{"compound": "W2MoS6", "space_group": "Cm", "method": "r2SCAN", "remark": "doubtful: it includes the strain energy of another functional's geometry", "alloy formation enthalpy from the R3m parent compounds MoS2 and WS2 [meV atom⁻¹]": -1.821}